1. amorphous oxide with a metal composition of In:Ga:Zn = 4:2:3, In atom (bonded to 5 O; 3.88 Å from the defect) at interstitial H (charge -1; as a hydroxyl; nearest metals Zn at 2.5 Å, In at 2.5 Å, In at 2.5 Å, In at 2.7 Å and Zn at 2.9 Å): HSE06 on r2SCAN geometries (remark: such values missed their lab check, which had only other elements; a learned potential made the glass; it may ionize in a larger cell; metals trap two of the electrons, and in HSE06 such forms are almost never as stable as charge +1) quadrupole coupling C_Q of ¹¹⁵In 232 MHz
2. SrF2(111), reaction Sr* + 2 F* + Hacnac(g) → Sr vacancy + SrF(acnac)(g) + HF(g) (acnac = 4-iminopent-2-en-2-olate) at a top Sr atom (originally bonded to 7 F), surface area of 1.29 nm² per cell: ωB97M-V//r2SCAN+rVV10 (remark: r2SCAN+rVV10 missed its lab check on which materials etch) overall reaction energy per atom removed 6.76 eV
3. reaction Ru(CH3C(CH2)C(CH2)CH2)* → Ru* + CH3C(CH2)C(CH2)CH2* on Ru/Si-terminated CsCl-type RuSi(110): RPBE//rev-vdW-DF2 (remark: a much lower path may exist; DFT didn't follow the whole path) activation barrier from the adsorbed reactant 2.95 eV
4. amorphous WO3 with 4.1 OH per nm² (a model of tungsten's native oxide), inhibitor layer of (dimethylamino)trimethylsilane (bound by SiMe3(NMe2) + H* → SiC3H9* + C2H7N), 1.46 nm² cell: ωB97M-V//r2SCAN+rVV10 (remark: r2SCAN+rVV10 missed its lab check on layers' densities and losses; one patch of a glass that a learned potential made; sensitive to the site) saturation coverage (until sites run out or further molecules gain over 1.0 eV less than the first) 2.7 molecules per nm²